Calculated properties

* La₃Ti₄O₁₂ in Im3̄, no. 204: DFT-r2SCAN epitaxial strain on SrTiO₃(111) (best simple symmetry-preserving lattice match) 0.2 %